We ran rev-vdW-DF2 on atomic Al adsorbed on Al-terminated θ-CuAl2(001) precovered with 8.2 N per nm² (A = 1.46 nm²) (remark: the surface itself rearranges; the layer rearranges into a higher form than its reference, and a lower one may exist; an adsorbed atom has sunk below the surface; the search may have missed a lower arrangement of the layer; may include a further rebuilding of the surface) and found that its adsorption-induced work function change is -0.18 eV and its harmonic ν_max of the adsorbate is 341 cm⁻¹.
We ran rev-vdW-DF2 on Al(MeCp)(CH3) adsorbed on Al/Sc-terminated Al3Sc(111) and found that its adsorption-induced work function change at a coverage of one adsorbate per 1.16 nm² is -0.53 eV and its harmonic ν_max of the adsorbate is 3117 cm⁻¹.